## wurtzite AlN co-doped with B (8.33% of cation sites) and Y (8.33% of cation sites), stress-free, one quasi-random Al40B4Y4N48 cell
HSE06 results
piezoelectrically stiffened longitudinal sound velocity along the c axis: 10.07 km s⁻¹